DFT (r2SCAN) run on HfFe (Pm-3m) finished: electronic density of states at the Fermi level N(E_F) = 0.34 per eV per atom
DFT (r2SCAN) run on B12CaSn (Fm-3m, No. 225) finished: r²SCAN energy gap without spin-orbit interaction = 0.49 eV